Simulation summary

monoclinic MoMn2O6 in #13; r2SCAN+U; mass per unit volume: 4.86 g cm⁻³; decomposition energy (negative if stable): 23 meV atom⁻¹
orthorhombic InMg4PSe4 in #26; r2SCAN+rVV10; mass per unit volume: 3.57 g cm⁻³; decomposition energy (negative if stable): 27 meV atom⁻¹; cohesion energy: 3.65 eV per atom
triclinic BaSiBi2 in #2; r2SCAN; mass per unit volume: 6.98 g cm⁻³; decomposition energy (negative if stable): 78 meV atom⁻¹; cohesion energy: 3.34 eV per atom; D(EF): 0.25 per eV per atom
orthorhombic TiAl2BeO6 in #62; r2SCAN+U; mass per unit volume: 3.91 g cm⁻³
tetragonal GaFeGe2 in #139, without spin polarization; r2SCAN; mass per unit volume: 7.15 g cm⁻³; cohesion energy: 3.69 eV per atom; D(EF): 0.421 per eV per atom
monoclinic GaLaCa3Sb4 in #14; r2SCAN; mass per unit volume: 4.80 g cm⁻³; decomposition energy (negative if stable): 16 meV atom⁻¹; cohesion energy: 3.67 eV per atom; D(EF): 0.01 per eV per atom
triclinic Ni2N3O3F7 in #1; r2SCAN+rVV10; mass per unit volume: 3.29 g cm⁻³; decomposition energy (negative if stable): 52 meV atom⁻¹; cohesion energy: 3.78 eV per atom
B34O9S28 in R3; r2SCAN+rVV10; mass per unit volume: 2.50 g cm⁻³; decomposition energy (negative if stable): 32 meV atom⁻¹; cohesion energy: 5.49 eV per atom
B-Nb2O5 in #15, without spin polarization; r2SCAN+U+rVV10; mass per unit volume: 5.30 g cm⁻³ [observed: Nb2O5 (B, C2/c): density = 5.29 g/cm³ (X-ray)]
Zr3Co3GaSi2 in P-62m; r2SCAN; mass per unit volume: 6.93 g cm⁻³; decomposition energy (negative if stable): 30 meV atom⁻¹; cohesion energy: 5.51 eV per atom; D(EF): 0.19 per eV per atom
trigonal CrMgCuTe3 in #162; r2SCAN+rVV10; mass per unit volume: 5.88 g cm⁻³; decomposition energy (negative if stable): 101 meV atom⁻¹; cohesion energy: 3.34 eV per atom
monoclinic AgGeSiTe4 in #14; r2SCAN+rVV10; mass per unit volume: 5.60 g cm⁻³; decomposition energy (negative if stable): 77 meV atom⁻¹; cohesion energy: 3.15 eV per atom; D(EF): 0.44 per eV per atom